With HSE, we obtain for ordered Sn0.5Si0.5 in Imm2 (remark: doubtful: it includes the strain energy of another functional's geometry) a mixing energy relative to Si and Sn in the I4/mmm structure of 114.2 meV/atom.